Within r2SCAN meta-GGA, Ag2AlBS4 [Pc] is found to have an atomic volume of 18.7 Å^3/atom. Within an optimally tuned hybrid (PBE-based), ordered ReSe1.5S0.5 [P-1] is found to have a tuned short-range exact-exchange mixing parameter of 4.8 % and a second central moment of the Wannier function used in the tuning procedure of 3.50 Å². Within r2SCAN meta-GGA, K2Cu3Te3 [P4/nmm] is found to have a formation enthalpy of -0.53 eV per atom. Within DD-r²SCANH, KCaCl3 [Cmcm] is found to have a minimum direct energy gap less the fundamental gap with the dielectric-dependent hybrid DD-r²SCANH of 0.00 eV. Within r2SCAN meta-GGA, Na3Li4Cu2Br11 [P-1] is found to have a calculated minimum direct band gap of 1.01 eV. GdHBr [R3m] was studied in r²SCAN+rVV10, where its calculated bandgap energy equals 0.00 eV. MgNi4B [P6/mmm] was studied in r2SCAN meta-GGA, where its net magnetization equals 0.00 Bohr magnetons per atom. GeTe [Pnma] was studied in optB88-vdW, where its calculated minimum direct band gap equals 0.57 eV. Within DFT (PBE), full-Heusler Sr2AuBi is found to have an atomic volume of 32.2 Å^3/atom. SrHfP2 [R-3m] was studied in r2SCAN meta-GGA, where its formation enthalpy equals -1.40 eV per atom. Within PBE0, BaSr2F6 [P-62m] is found to have a calculated minimum direct band gap of 9.51 eV and a calculated density of 4.93 g/cm3. ordered Cs0.5Li0.5Pb [I-42d] was studied in r2SCAN meta-GGA, where its formation enthalpy equals -0.35 eV per atom.